According to harmonic transition-state theory on r2SCAN+rVV10//rev-vdW-DF2, CH3CH(CH3)OH* → CH3CH(CH3)O* + H* on Ir(111) precovered with 7.8 Cl/nm² (1.03 nm² cell) (remark: the same calculation in rev-vdW-DF2 missed its lab check on clean surfaces' barriers; the barrier may be too high, as the path starts above the reactants' lowest state; the search may have missed a lower arrangement of the layer; may be too fast, as any rise to the separated fragments isn't counted) has a base-10 logarithm of the reaction probability per incident gas molecule at 300 °C, if not blocked by the layer of -10.6.